First-principles data

DFT-HSE06 run on Ga6NP5 [#156], +0.5% biaxial strain in the (0001) plane finished: calculated smallest direct gap = 0.448 eV
DFT-r2SCAN run on MgIn2O4 [#64] finished: calculated smallest direct gap = 1.261 eV
DFT-r2SCAN run on Sr4CrFeO6 [C2/m], -0.8% uniaxial strain along [001] finished: calculated smallest direct gap = 0.674 eV
GW (G0W0@HSE06) run on ZrTeSe4 [#12] finished: calculated smallest direct gap = 1.072 eV